DFT results

Calculations on the etch step (*O)3SiF + ClF3(g) → (*O)2SiF2 + *OClF2 (ClF3 breaking the Si-O back bond) on α-cristobalite SiO2(101) surface with a coverage of 4.9 F/nm² (periodic slab with a lateral area of 1.63 nm²) with rev-vdW-DF2//r²SCAN+rVV10 (remark: r2SCAN+rVV10 missed its lab check on barriers; a lower path may exist) yield an activation barrier relative to the adsorbed reactants of 0.71 eV, a TS energy relative to isolated reactants of 0.42 eV and an effective barrier (largest energy rise from an earlier to a later state along the pathway) of 0.71 eV.